Computed values

ωB97M(2)//PBE0-D3(BJ) run on gas-phase reaction SbH2(NMe2) → SbH3 + MeN=CH2 (remark: not checked against measurements) finished: ΔH‡ (298 K), one step = 292.5 kJ/mol
ωB97M(2)//PBE0-D3(BJ) run on the gas-phase reaction Si(CH3)3(OCH(CH2N(CH3)2)(CH3)) → CH3N(CH3)CH2C(CH3)O + SiH(CH3)3 (remark: the same calculation in ωB97M-V missed its lab check on main-group barriers) finished: enthalpy of activation at 298 K for a single step = 290.4 kJ/mol
CCSD(T)//ωB97X-D3(BJ) run on the gas-phase reaction HCl + Si(CH3)(OSiH3)3 → CH4 + SiCl(OSiH3)3, second reactant: a molecular model of a methyl; surface modeled: a low-k organosilicate (remark: not checked against measurements) finished: activation enthalpy ΔH‡ at 298 K for the singlet pathway from isolated reactants = 165.3 kJ/mol
r2SCAN-D4//PBE0-D3(BJ) run on gas-phase reaction MoI4 + NH3 → MoI3(NH2) + HI (remark: not checked against measurements; the saddle lies below the separated products; the barrier from the reactants' complex may be much higher) finished: single-step enthalpy barrier at 298 K from separated reactants = 58.7 kJ/mol
PBE0-D3(BJ) run on gas-phase reaction SiH3(NiPr2) + H2O → SiH3(OH) + HNiPr2 (remark: not checked against measurements; the barrier from the reactants' complex may be much higher) finished: single-step enthalpy barrier at 298 K from separated reactants = 61.9 kJ/mol, activation entropy ΔS‡ at 298 K and 1 bar, elementary step, referenced to the isolated reactants = -171 J/(mol K)
r2SCAN-D4//PBE0-D3(BJ) run on gas-phase reaction Mo(NEtMe)5 → Mo(NHMe)(NEtMe)4 + C2H4 (remark: not checked against measurements) finished: ΔH‡ (298 K), one step = 243.7 kJ/mol
ωB97M-V//ωB97X-D3(BJ) run on gas-phase reaction H2O + SiH(NH2)3 → H2 + Si(OH)(NH2)3, second reactant: a molecular model of a hydride on nitride; surface modeled: silicon nitride (remark: not checked against measurements) finished: activation enthalpy ΔH‡ at 298 K for the singlet pathway from isolated reactants = 115.7 kJ/mol
PBE0-D3(BJ)//ωB97X-D3(BJ) run on metathesis reaction Rh(CH₂CHCH₂)₃ + SiH₂Cl₂ → RhH(CH₂CHCH₂)₂ + SiHCl₂CH₂CHCH₂ in the gas phase (remark: not checked against measurements; part of the path wasn't followed, so the barrier may be higher) finished: activation enthalpy ΔH‡ at 298 K for the singlet pathway from isolated reactants = 63.9 kJ/mol
ωB97M-V//PBE0-D3(BJ) run on gas-phase reaction Ru(CH2CHCH2)2(cod) → Ru(cyclo[CH2CH2CHCHCH2CHCHCH])(CH2CHCH2) + CH3CHCH2, cod: 1,5-cyclooctadiene (remark: this method missed its lab check on main-group barriers) finished: enthalpy of activation at 298 K for a single step = 256.2 kJ/mol
ωB97M(2)//PBE0-D3(BJ) run on the gas-phase reaction SiH3(nPr) → SiH2 + C3H8 (remark: the same calculation in ωB97M-V missed its lab check) finished: ΔH‡ (298 K), one step = 297.0 kJ/mol
PBE0-D3(BJ) run on gas-phase reaction SiHBr3 → SiBr2 + HBr (remark: the same calculation in ωB97M-V missed its lab check on main-group barriers) finished: enthalpy of activation at 298 K for a single step = 238.7 kJ/mol, entropy of activation at 298 K and 1 bar for a single step = 15 J/(mol K)
RPBE//PBE0-D3(BJ) run on gas-phase reaction vtms → SiH(CH3)3 + C2H2, vtms: vinyltrimethylsilane, SiC5H12 (remark: the same calculation in ωB97M-V missed its lab check on main-group barriers) finished: enthalpy of activation at 298 K for a single step = 340.8 kJ/mol
r2SCAN-D4//PBE0-D3(BJ) run on gas-phase reaction Sn(NEt2)4 + NH3 → Sn(NH2)(NEt2)3 + HNEt2 (remark: not checked against measurements; the barrier from the reactants' complex may be much higher) finished: single-step enthalpy barrier at 298 K from separated reactants = 22.5 kJ/mol
r2SCAN-D4//PBE0-D3(BJ) run on the gas-phase reaction Al(NHMe)3 → AlH(NHMe)2 + HN=CH2 (remark: not checked against measurements; the saddle lies below the separated products) finished: ΔH‡ (298 K), one step = 175.0 kJ/mol
ωB97M-V//ωB97X-D3(BJ) run on the gas-phase ligand exchange Ti(CH3)Cl3 + Si2H6 → TiHCl3 + CH3SiH2SiH3 (remark: not checked against measurements) finished: activation enthalpy ΔH‡ at 298 K for the singlet pathway from isolated reactants = 121.4 kJ/mol
PBE0-D3(BJ) run on gas-phase reaction Y(OEt)3 + H2O → Y(OH)(OEt)2 + EtOH (remark: not checked against measurements; the saddle lies below the separated products; the reactants first form a complex; the barrier from the reactants' complex may be much higher) finished: single-step enthalpy barrier at 298 K from separated reactants = -81.2 kJ/mol, activation entropy ΔS‡ at 298 K and 1 bar, elementary step, referenced to the isolated reactants = -170 J/(mol K)
r2SCAN-D4//PBE0-D3(BJ) run on gas-phase reaction GeH3(NCO) → GeH2 + HNCO (remark: not checked against measurements) finished: ΔH‡ (298 K), one step = 226.2 kJ/mol
CCSD(T)//PBE0-D3(BJ) run on the gas-phase reaction CoCp2 + H2O → CoCp(OH) + CpH (remark: not checked against measurements; the saddle lies below the separated products; a ground state's spin is unsure; a large T1 diagnostic; the products need a change of spin; the barrier from the reactants' complex may be much higher) finished: single-step enthalpy barrier at 298 K from separated reactants = 147.5 kJ/mol
PBE0-D3(BJ) run on gas-phase reaction AlH2(OMe) → AlH3 + HCHO (remark: not checked against measurements; the saddle lies below the separated products) finished: ΔH‡ (298 K), one step = 182.9 kJ/mol, ΔS‡ (298 K, 1 bar), one step = -4 J/(mol K)
CCSD(T)//PBE0-D3(BJ) run on gas-phase reaction ZnMe(NEt2) → ZnHMe + EtN=CHMe (remark: not checked against measurements) finished: ΔH‡ (298 K), one step = 166.7 kJ/mol
ωB97M(2)//ωB97M-V run on the gas-phase reaction MoBr4 + H2 → MoHBr3 + HBr (remark: not checked against measurements; oxidative addition wasn't searched) finished: single-step enthalpy barrier at 298 K from separated reactants = 125.5 kJ/mol
ωB97M-V//ωB97X-D3(BJ) (ωB97X-V for some structures) run on gas-phase reaction MoOF4 + SiH3NHSiH3 → MoO(N(SiH3)2)F3 + HF, second reactant: a molecular model of an imide bridge; surface modeled: silicon nitride (remark: not checked against measurements) finished: activation enthalpy ΔH‡ at 298 K for the singlet pathway from isolated reactants = 38.3 kJ/mol
ωB97M-V//ωB97X-D3(BJ) run on gas-phase insertion NbH3Cp2 + SiH2 → NbH2(SiH3)Cp2 (remark: this method missed its lab check on activation energies) finished: activation enthalpy ΔH‡ at 298 K for the singlet pathway from isolated reactants = -92.1 kJ/mol
PBE0-D3(BJ) run on gas-phase reaction CH2CCHC(CH2)OH → CH2CCHCCH + H2O (remark: the same calculation in ωB97M-V missed its lab check on main-group barriers) finished: enthalpy of activation at 298 K for a single step = 283.1 kJ/mol, entropy of activation at 298 K and 1 bar for a single step = -4 J/(mol K)